Computed values

Calculations on MoZnN$_{2}$ (space group P6$_{3}$mc, no. 186) (at T = 600 K) with r2SCAN yield a κ$_{ph}$ ∥ a of 11 W m⁻¹ K⁻¹, a lattice thermal conductivity along the b axis of 11 W m⁻¹ K⁻¹ and a lattice part of the thermal conductivity along c of 6.5 W m⁻¹ K⁻¹.
Calculations on CrCaF$_{4}$ (space group I4/mcm, no. 140) (at T = 300 K) with r2SCAN+U yield a κ$_{ph}$ ∥ a of 4.6 W m⁻¹ K⁻¹, a lattice thermal conductivity along the b axis of 4.6 W m⁻¹ K⁻¹ and a lattice part of the thermal conductivity along c of 5.4 W m⁻¹ K⁻¹.
Calculations on SnF4 (space group I41/a) (at 300 K) with r2SCAN yield a lattice heat conductivity of 4.2 W m⁻¹ K⁻¹, a monoisotopic lattice thermal conductivity of 4.3 W m⁻¹ K⁻¹, a κ$_{ph}$ with boundary scattering for 100 nm grains of 3.2 W m⁻¹ K⁻¹, a phonon thermal diffusivity of 1.5 mm²/s, a volumetric specific heat at constant volume of 2.85 MJ/(m³ K) and a C$_{v}$-weighted anharmonic phonon linewidth as % of frequency of 3.2.
Calculations on Bi$_{2}$Sr$_{2}$O$_{5}$ (space group P2$_{1}$/c, no. 14) (at T = 300 K) with r2SCAN yield a lattice heat conductivity of 1.6 W m⁻¹ K⁻¹, a monoisotopic lattice thermal conductivity of 1.6 W m⁻¹ K⁻¹, a κ$_{ph}$ with boundary scattering for 100 nm grains of 1.3 W m⁻¹ K⁻¹, a phonon thermal diffusivity of 0.76 mm²/s, a volumetric specific heat at constant volume of 2.09 MJ/(m³ K) and a C$_{v}$-weighted anharmonic phonon linewidth as % of frequency of 5.2.
With r2SCAN+rVV10, we obtain for PaOI$_{2}$ (space group R3m, no. 160) (at T = 300 K) a lattice heat conductivity of 6.7 W m⁻¹ K⁻¹, a monoisotopic lattice thermal conductivity of 6.7 W m⁻¹ K⁻¹, a κ$_{ph}$ with boundary scattering for 100 nm grains of 4.6 W m⁻¹ K⁻¹, a phonon thermal diffusivity of 4.7 mm²/s, a volumetric specific heat at constant volume of 1.43 MJ/(m³ K) and a C$_{v}$-weighted anharmonic phonon linewidth as % of frequency of 0.80.
Calculations on GaNi$_{2}$Ti$_{2}$Sb (space group I$\bar{4}$2d, no. 122) (at T = 300 K) with r2SCAN yield a κ$_{ph}$ ∥ a of 14 W m⁻¹ K⁻¹, a lattice thermal conductivity along the b axis of 14 W m⁻¹ K⁻¹ and a lattice part of the thermal conductivity along c of 12 W m⁻¹ K⁻¹.
With r2SCAN+rVV10, we obtain for ordered Sn$_{0.25}$Ge$_{0.75}$Te (space group R3m, no. 160) (at T = 300 K) a lattice heat conductivity of 2.3 W m⁻¹ K⁻¹, a monoisotopic lattice thermal conductivity of 2.4 W m⁻¹ K⁻¹, a κ$_{ph}$ with boundary scattering for 100 nm grains of 2.0 W m⁻¹ K⁻¹, a phonon thermal diffusivity of 1.7 mm²/s, a volumetric specific heat at constant volume of 1.41 MJ/(m³ K) and a C$_{v}$-weighted anharmonic phonon linewidth as % of frequency of 2.1.
Calculations on Rb4SiTe4 (space group P42/nmc) (at 300 K) with r2SCAN+rVV10 yield a κ$_{ph}$ ∥ a of 0.60 W m⁻¹ K⁻¹, a lattice thermal conductivity along the b axis of 0.60 W m⁻¹ K⁻¹ and a lattice part of the thermal conductivity along c of 0.58 W m⁻¹ K⁻¹.
With r2SCAN+rVV10, we obtain for WMoS4 (space group P-3m1) (at 600 K) a lattice heat conductivity of 48 W m⁻¹ K⁻¹, a monoisotopic lattice thermal conductivity of 54 W m⁻¹ K⁻¹, a κ$_{ph}$ with boundary scattering for 100 nm grains of 22 W m⁻¹ K⁻¹, a phonon thermal diffusivity of 22 mm²/s, a volumetric specific heat at constant volume of 2.19 MJ/(m³ K) and a C$_{v}$-weighted anharmonic phonon linewidth as % of frequency of 0.38.
Calculations on Mn$_{2}$Ba$_{3}$S$_{6}$ (space group I4/mmm, no. 139) (at T = 300 K) with r2SCAN+rVV10 (remark: metallic, and in good metals electrons carry most of the heat; the lattice part leaves out scattering by electrons, so may be too high) yield a κ$_{ph}$ ∥ a of 2.3 W m⁻¹ K⁻¹, a lattice thermal conductivity along the b axis of 2.3 W m⁻¹ K⁻¹ and a lattice part of the thermal conductivity along c of 1.3 W m⁻¹ K⁻¹.
Calculations on MgBa$_{2}$SbAs (space group Cmc2$_{1}$, no. 36) (at T = 600 K) with r2SCAN+rVV10 yield a κ$_{ph}$ ∥ a of 0.89 W m⁻¹ K⁻¹, a lattice thermal conductivity along the b axis of 0.49 W m⁻¹ K⁻¹ and a lattice part of the thermal conductivity along c of 0.75 W m⁻¹ K⁻¹.
Calculations on VMn$_{2}$S$_{6}$ (space group C2/m, no. 12) (at T = 300 K) with r2SCAN+rVV10 (remark: metallic, and in good metals electrons carry most of the heat; the lattice part leaves out scattering by electrons, so may be too high) yield a κ$_{ph}$ ∥ a of 3.8 W m⁻¹ K⁻¹, a lattice thermal conductivity along the b axis of 5.2 W m⁻¹ K⁻¹ and a lattice part of the thermal conductivity along c of 2.7 W m⁻¹ K⁻¹.
With r2SCAN+rVV10, we obtain for Sc$_{3}$AsTe$_{3}$ (space group P6$_{3}$/m, no. 176) (at T = 600 K) (remark: metallic, and in good metals electrons carry most of the heat; the lattice part leaves out scattering by electrons, so may be too high) a κ$_{ph}$ ∥ a of 0.90 W m⁻¹ K⁻¹, a lattice thermal conductivity along the b axis of 0.90 W m⁻¹ K⁻¹ and a lattice part of the thermal conductivity along c of 2.3 W m⁻¹ K⁻¹.
With r2SCAN, we obtain for Al$_{4}$BaS$_{7}$ (space group Pmn2$_{1}$, no. 31) (at T = 300 K) a lattice heat conductivity of 1.1 W m⁻¹ K⁻¹, a monoisotopic lattice thermal conductivity of 1.1 W m⁻¹ K⁻¹, a κ$_{ph}$ with boundary scattering for 100 nm grains of 1.0 W m⁻¹ K⁻¹, a phonon thermal diffusivity of 0.72 mm²/s, a volumetric specific heat at constant volume of 1.54 MJ/(m³ K) and a C$_{v}$-weighted anharmonic phonon linewidth as % of frequency of 2.7.
Calculations on Ba6TeSe2S3 (space group C2/m) (at 300 K) with r2SCAN+rVV10 yield a κ$_{ph}$ ∥ a of 3.5 W m⁻¹ K⁻¹, a lattice thermal conductivity along the b axis of 3.4 W m⁻¹ K⁻¹ and a lattice part of the thermal conductivity along c of 3.4 W m⁻¹ K⁻¹.
With r2SCAN+U, we obtain for VKOF$_{3}$ (space group Pnma, no. 62) (at T = 300 K) a κ$_{ph}$ ∥ a of 0.92 W m⁻¹ K⁻¹, a lattice thermal conductivity along the b axis of 2.1 W m⁻¹ K⁻¹ and a lattice part of the thermal conductivity along c of 0.80 W m⁻¹ K⁻¹.
Calculations on InCa$_{3}$Na$_{3}$P$_{4}$ (space group P6$_{3}$mc, no. 186) (at T = 300 K) with r2SCAN yield a lattice heat conductivity of 1.1 W m⁻¹ K⁻¹, a monoisotopic lattice thermal conductivity of 1.1 W m⁻¹ K⁻¹, a κ$_{ph}$ with boundary scattering for 100 nm grains of 0.91 W m⁻¹ K⁻¹, a phonon thermal diffusivity of 0.69 mm²/s, a volumetric specific heat at constant volume of 1.58 MJ/(m³ K) and a C$_{v}$-weighted anharmonic phonon linewidth as % of frequency of 4.8.
Calculations on LuAlO3 (space group Pnma) (at 600 K) with r2SCAN yield a lattice heat conductivity of 5.2 W m⁻¹ K⁻¹, a monoisotopic lattice thermal conductivity of 5.2 W m⁻¹ K⁻¹, a κ$_{ph}$ with boundary scattering for 100 nm grains of 3.9 W m⁻¹ K⁻¹, a phonon thermal diffusivity of 1.4 mm²/s, a volumetric specific heat at constant volume of 3.81 MJ/(m³ K) and a C$_{v}$-weighted anharmonic phonon linewidth as % of frequency of 3.2.
Calculations on MgAu2F8 (space group P21/c) (at 300 K) with r2SCAN yield a lattice heat conductivity of 1.7 W m⁻¹ K⁻¹, a monoisotopic lattice thermal conductivity of 1.7 W m⁻¹ K⁻¹, a κ$_{ph}$ with boundary scattering for 100 nm grains of 1.4 W m⁻¹ K⁻¹, a phonon thermal diffusivity of 0.71 mm²/s, a volumetric specific heat at constant volume of 2.45 MJ/(m³ K) and a C$_{v}$-weighted anharmonic phonon linewidth as % of frequency of 3.4.
With r2SCAN, we obtain for VLa$_{2}$LiO$_{6}$ (space group P$\bar{1}$, no. 2) (at T = 600 K) a lattice heat conductivity of 2.3 W m⁻¹ K⁻¹, a monoisotopic lattice thermal conductivity of 2.3 W m⁻¹ K⁻¹, a κ$_{ph}$ with boundary scattering for 100 nm grains of 2.0 W m⁻¹ K⁻¹, a phonon thermal diffusivity of 0.83 mm²/s, a volumetric specific heat at constant volume of 2.74 MJ/(m³ K) and a C$_{v}$-weighted anharmonic phonon linewidth as % of frequency of 4.7.
Calculations on Al$_{2}$Ca$_{2}$Se$_{5}$ (space group P$\bar{3}$m1, no. 164) (at T = 300 K) with r2SCAN+rVV10 yield a κ$_{ph}$ ∥ a of 11 W m⁻¹ K⁻¹, a lattice thermal conductivity along the b axis of 11 W m⁻¹ K⁻¹ and a lattice part of the thermal conductivity along c of 1.2 W m⁻¹ K⁻¹.
With r2SCAN+rVV10, we obtain for Ba$_{4}$OBr$_{6}$ (space group P6$_{3}$mc, no. 186) (at T = 300 K) a lattice heat conductivity of 0.73 W m⁻¹ K⁻¹, a monoisotopic lattice thermal conductivity of 0.73 W m⁻¹ K⁻¹, a κ$_{ph}$ with boundary scattering for 100 nm grains of 0.60 W m⁻¹ K⁻¹, a phonon thermal diffusivity of 0.59 mm²/s, a volumetric specific heat at constant volume of 1.22 MJ/(m³ K) and a C$_{v}$-weighted anharmonic phonon linewidth as % of frequency of 2.7.
Calculations on Sc$_{4}$Cu$_{3}$Ba$_{3}$O$_{12}$ (space group I4/mcm, no. 140) (at T = 600 K) with r2SCAN yield a lattice heat conductivity of 1.5 W m⁻¹ K⁻¹, a monoisotopic lattice thermal conductivity of 1.5 W m⁻¹ K⁻¹, a κ$_{ph}$ with boundary scattering for 100 nm grains of 1.4 W m⁻¹ K⁻¹, a phonon thermal diffusivity of 0.53 mm²/s, a volumetric specific heat at constant volume of 2.90 MJ/(m³ K) and a C$_{v}$-weighted anharmonic phonon linewidth as % of frequency of 5.6.
With r2SCAN+rVV10, we obtain for La4N2Te3 (space group C2/m) (at 300 K) a lattice heat conductivity of 2.0 W m⁻¹ K⁻¹, a monoisotopic lattice thermal conductivity of 2.0 W m⁻¹ K⁻¹, a κ$_{ph}$ with boundary scattering for 100 nm grains of 1.6 W m⁻¹ K⁻¹, a phonon thermal diffusivity of 1.5 mm²/s, a volumetric specific heat at constant volume of 1.33 MJ/(m³ K) and a C$_{v}$-weighted anharmonic phonon linewidth as % of frequency of 1.6.